Task: estimate the optB88-vdW//rev-vdW-DF2 result for the elementary step SiH3Cl* → SiH2Cl* + H* on the Si-precovered (15.8 per nm²) Si-terminated PtSi(011) surface, axes b < a < c (1.58 nm² surface supercell) (remark: not checked against measurements; the surface itself rearranges; the layer rearranges into a lower form than its reference; an adsorbed state may be short-lived; the search may have missed a lower arrangement of the layer).
Answer: ΔE_r (each adsorbed species calculated separately) -1.44 eV

Q: What does r2SCAN+rVV10//rev-vdW-DF2 give for the reaction SiH2I2* → SiH2I* + I* on Si-terminated CoSi2(111) precovered with 2.7 Me-amd per nm² (1.49 nm² cell, Me-amd: N,N'-dimethylacetamidinate) (remark: not checked against measurements; the layer rearranges into a lower form than its reference; an adsorbed state may be short-lived; the layer has a lower arrangement that the search missed)?
A: The ΔE_r (each adsorbed species calculated separately) is -1.67 eV.